DFT results

Formula	Symmetry	Functional	E_form [eV atom⁻¹]
Li2FeO2	C2/m, no. 12	HSE06 hybrid DFT	-1.75
Ca9ReO9	P4/nmm, no. 129	r2SCAN meta-GGA	-3.00
KTaN2	R-3m, no. 166	r2SCAN meta-GGA	-1.02
La8ZnGa16O35	C2/m, no. 12	HSE06 hybrid DFT	-2.32
Ag5ScIn4S10	I-42d	r²SCAN+rVV10	-0.70
SrRu3O6	C2/m, no. 12	r2SCAN meta-GGA	-1.46
MgRuAl2	P4/mmm	r2SCAN meta-GGA	-0.42
Sr3Lu(BO3)3	Cmc21, no. 36	HSE06 hybrid DFT	-3.01
Ti5TaPd8	Pmmm	r2SCAN meta-GGA	-0.55
SrTi4(AsO4)6	R-3	r2SCAN meta-GGA	-2.16
BaYCuTe3	Cmcm, no. 63	r2SCAN meta-GGA	-1.48
Sc2WO6	P321, no. 150	HSE06 hybrid DFT	-3.05
CuInMo2O8	P-1	r2SCAN meta-GGA	-1.83
TbAuZnAs2	P3m1, no. 156	r2SCAN meta-GGA	-0.74
Li25Zr12CN23	Cm	r2SCAN meta-GGA	-1.23
Ag2CdSnSe2S2	C2, no. 5	r²SCAN+rVV10	-0.41